{"formula": "rs-MgO (16-f.u. supercell, 1 Mg replaced with Be)", "case": "(001) film, +2% biaxial epitaxial strain, Cm phase, a_pc ≤ b_pc", "xc": "LDA", "remark": "the same calculation in r2SCAN+rVV10 missed its lab check; r2SCAN+rVV10 missed a lab check of how strain shifts anatase's soft mode", "soft-mode frequency (E ∥ c) [cm^-1]": 482, "proportion of the ionic dielectric response along c arising from the soft phonon": 0.27}
{"formula": "interstitial O near the interface of Al2O3 on cation-terminated In0.5Ga0.5As(001)", "case": "0.7 Å into the In0.5Ga0.5As from interface 2, the lower cation-terminated (001) face of In0.5Ga0.5As against Al2O3, bonded to 1 As + 1 In at charge +2, bonded to 1 Al + 1 Ga + 1 In at charge -2", "xc": "TASK", "remark": "one site in one model; includes a wider rearrangement of the stack; the defect moves or rebonds away from this site; a charge may be bound only by the small cell; its depth differs with its charge; the same calculation in HSE06 missed its lab check", "thermodynamic charge transition level ε(0/-2) referenced to the In0.5Ga0.5As valence band maximum [eV]": 0.31}
{"formula": "N-for-Si substitution near the SiO2/Si(001) interface", "case": "depth 1.5 Å in Si (interface 2), 2 O + 2 Si coordination", "xc": "HSE06", "remark": "one site in one model", "net spin moment of the cell at charge -2 [Bohr magnetons]": 1, "distance from the N atom to its nearest bonded neighbor, Si, in the -2 charge state [Å]": 1.636, "intrinsic atomic orbital charge, N atom, q = -2 [e]": -1.08, "Hirshfeld spin moment of the Si atom carrying the most spin, charge state -2 [Bohr magnetons]": 0.45}
{"formula": "hydroxylated monoclinic HfO2(001), with 7.6 bridging OH per nm²", "case": "O atom (bonded to C, and to Hf of the surface; accepting an H bond from O) of intact adsorbed hexafluoroacetylacetone (enol), coverage 0.95 per nm²", "xc": "HSE06 ΔSCF on r2SCAN+rVV10 geometries", "remark": "not checked against measurements; at best metastable, as a reacted form is lower", "O 1s binding energy shift with respect to O bonded to C in Hhfac vapor [eV]": -2.42}